Simulation summary

With LDA, we obtain for In2Ga2Se2STe (Cm) an electron effective mass of 0.09 electron masses. Calculations on TiW2O8 (P-3m1) with vdW-DF-C09 yield an electron effective mass of 0.83 electron masses. With optB88-vdW, we obtain for BaSrPdPtH8 (Cm) an electron effective mass of 0.33 electron masses. Calculations on Zr4Se3S5 (Cm) with vdW-DF2 yield an electron effective mass of 0.52 electron masses. With TASK, we obtain for SrCa4CdS6 (C2/m) (remark: doubtful) an electron effective mass of 0.50 electron masses. With r2SCAN, we obtain for K4Ca2Cd2Bi3Sb (Fmm2) an electron effective mass of 0.09 electron masses. With LDA, we obtain for half-Heusler TiIrSb an electron effective mass of 0.61 electron masses. Calculations on BaSrAsI (R3m) with HSE06 yield an electron effective mass of 0.45 electron masses. With r2SCAN, we obtain for La2HfZrN2O4 (C2) an electron effective mass of 0.68 electron masses. With r2SCAN, we obtain for BaZrSi2O7 (C2) an electron effective mass of 2.49 electron masses. With PBEsol, we obtain for CsRbH2Se2 (Pm) an electron effective mass of 0.34 electron masses. Calculations on Li4Sr3Sn2N6 (C2/m) with LAK yield an electron effective mass of 0.29 electron masses. Calculations on Cd3Be3S2Se4 (P3m1) with vdW-DF3-opt1 yield an electron effective mass of 0.18 electron masses. Calculations on Al5As2Sb3 (R3m) with HSE06 yield an electron effective mass of 0.13 electron masses. Calculations on BaCaB2O5 (C2) with r2SCAN yield an electron effective mass of 0.64 electron masses. Calculations on Pb5Hg2S6Se (Imm2) with PBEsol (remark: doubtful) yield an electron effective mass of 0.69 electron masses. Calculations on Sc3BiSe4Cl4 (Cm) with r2SCAN+D3(BJ) yield an electron effective mass of 0.97 electron masses. With r2SCAN, we obtain for Y2TiMoO8 (I-4) an electron effective mass of 2.92 electron masses. Calculations on CuAgGa4As2S4 (C222) with TASK yield an electron effective mass of 0.18 electron masses. Calculations on SbN2F5 (Immm) with r2SCAN+D3(BJ) yield an electron effective mass of 1.28 electron masses. Calculations on VWO5 (P4/n) with r2SCAN+D3(BJ) (remark: doubtful) yield an electron effective mass of 1.32 electron masses. With PBEsol, we obtain for KNaTl2Br4 (P2/m) an electron effective mass of 0.37 electron masses. With r2SCAN+D3(BJ), we obtain for NaK2P (Fm-3m) an electron effective mass of 0.16 electron masses. With HSE06, we obtain for Ga4PAs2Sb (P-42m) an electron effective mass of 0.08 electron masses.